First-principles data

Calculations on GeSi2C2Sn (space group Imm2) with DFT (PBEsol) yield a DOS near EF (about ±0.2 eV) of 0.257 states/eV per atom. Calculations on a (100)-oriented surface of C16 CuAl2 (9.0 Å thick film) with PBEsol+D3(BJ) (remark: doubtful) yield a DOS near EF (about ±0.2 eV) of 0.376 states/eV per atom. With DFT (PBEsol), we obtain for HfZrIn2 (space group P21/m) a DOS near EF (about ±0.2 eV) of 0.656 states/eV per atom. Calculations on a free-standing 2D crystal of 1T-titanium(IV) selenide (5 ML) with SCAN yield a DOS near EF (about ±0.2 eV) of 0.235 states/eV per atom. Calculations on a (010)-oriented surface of WCoP (space group Pnma) (3.8 Å thick film) with DFT (LDA) yield a DOS near EF (about ±0.2 eV) of 1.048 states/eV per atom. With DFT (PBEsol), we obtain for a (100)-oriented surface of PtPdGeSi (space group Pmn21) (3.6 Å thick film) a DOS near EF (about ±0.2 eV) of 0.581 states/eV per atom. With DFT (r2SCAN), we obtain for the (110) surface of TiTaC2 (space group P4/mmm) (6.6 Å film) a DOS near EF (about ±0.2 eV) of 0.265 states/eV per atom. With DFT (PBEsol), we obtain for a (11-20)-oriented surface of CuCo2Ta (space group P3m1) (4.0 Å thick film) a DOS near EF (about ±0.2 eV) of 1.006 states/eV per atom, a near-EF spin polarization of -34.18 % and a maximum spin magnetic moment on a single atom of 1.839 μB. Calculations on the (010) surface of Ag3O4 (space group P21/c) (4.6 Å film) with DFT (PBE) yield a DOS near EF (about ±0.2 eV) of 0.999 states/eV per atom. With DFT (PBE), we obtain for GaMoSi (space group P3212) a DOS near EF (about ±0.2 eV) of 0.514 states/eV per atom, a Voigt–Reuss–Hill shear modulus of 122.2 GPa, a Hill-averaged Young's modulus of 297.9 GPa, a single-crystal elastic constant C11 of 335.3 GPa, a single-crystal elastic constant C12 of 78.84 GPa and a single-crystal elastic constant C13 of 89.06 GPa. Calculations on a free-standing 2D crystal of 3R-niobium(IV) selenide (4 ML) with DFT (PBEsol) yield a DOS near EF (about ±0.2 eV) of 0.874 states/eV per atom. Calculations on a (110)-oriented surface of TiCrCN (space group P4/mmm) (8.3 Å thick film) with DFT (PBE) (remark: doubtful) yield a DOS near EF (about ±0.2 eV) of 0.747 states/eV per atom. With DFT (LDA), we obtain for zirconium(IV) telluride (space group P-3m1) a DOS near EF (about ±0.2 eV) of 0.332 states/eV per atom and an average band velocity magnitude at EF of 5.386 10⁵ m/s. Calculations on a (110)-oriented film of PdNbY (about 9 Å thick, with gold in place of the outermost palladium) with DFT (PBE) yield a DOS near EF (about ±0.2 eV) of 1.262 states/eV per atom. Calculations on a free-standing 2D crystal of ReMoS4 (space group Pm) (layer number N = 1) with r²SCAN+rVV10 yield a DOS near EF (about ±0.2 eV) of 0.482 states/eV per atom. With DFT (PBEsol), we obtain for a (010)-oriented film of ReW (around 9 Å thick, {110} surface in the parent cubic setting) a DOS near EF (about ±0.2 eV) of 1.066 states/eV per atom. With DFT (PBEsol), we obtain for a (110)-oriented surface of Sn4Pt (space group Ccce) (8.4 Å thick film) a DOS near EF (about ±0.2 eV) of 0.465 states/eV per atom. With DFT (r2SCAN), we obtain for a (100)-oriented surface of Ti2ZrO (space group Cmmm) (4.7 Å thick film) a DOS near EF (about ±0.2 eV) of 1.045 states/eV per atom. With DFT (r2SCAN), we obtain for a (010)-oriented surface of PtIrSi2 (space group P21/m) (3.6 Å thick film) a DOS near EF (about ±0.2 eV) of 0.469 states/eV per atom. Calculations on PdHfO3 (space group R-3) with DFT (r2SCAN) (remark: doubtful: the cell's symmetry or starting geometry may have kept it from a lower structure) yield a DOS near EF (about ±0.2 eV) of 1.104 states/eV per atom. Calculations on the (010) surface of NbW2SiGe5 (space group Cm) (7.0 Å film) with DFT (PBEsol) yield a DOS near EF (about ±0.2 eV) of 0.731 states/eV per atom. With DFT (PBE), we obtain for the (10-10) surface of hexagonal FeGe (space group P6/mmm) (14.3 Å film) a DOS near EF (about ±0.2 eV) of 0.674 states/eV per atom, a near-EF spin polarization of -33.29 % and a maximum spin magnetic moment on a single atom of 2.089 μB. With DFT (PBE), we obtain for the (100) surface of PtNi3 (space group C2/m) (4.2 Å film) a DOS near EF (about ±0.2 eV) of 1.829 states/eV per atom, a near-EF spin polarization of -74.94 % and a maximum spin magnetic moment on a single atom of 0.802 μB. With DFT (PBEsol), we obtain for ZrHf2CN2 (space group P-3m1) a DOS near EF (about ±0.2 eV) of 0.271 states/eV per atom.